Computed values

LiCdSn (P6_3/mmc), same cell size and shape as LiMgSn
functional: DFT (PBEsol)
mean distance to the nearest neighbour: 2.922 Å
mean distance from the Cd site to its 11 nearest neighbours: 3.097 Å

VCl2I2 (Cmmm), same cell size and shape as TaCl2I2
functional: r²SCAN+D3(BJ)
mean distance to the nearest neighbour: 2.428 Å
mean distance from the V site to its 2 nearest neighbours: 2.214 Å

ordered InOCl0.5Br0.5 (Pmm2), shear strain of +2.25% between the [100] and [001] directions
functional: PBE+D3(BJ)
mean distance to the nearest neighbour: 2.306 Å
shortest distance from In to its first shell of neighbours: 2.155 Å
longest distance from In to its first shell of neighbours: 2.271 Å

AuBiAsI (R3m), same cell size and shape as AuBiAsBr
functional: PBE+D3(BJ)
mean distance to the nearest neighbour: 2.577 Å
mean distance from the I site to its 3 nearest neighbours: 2.814 Å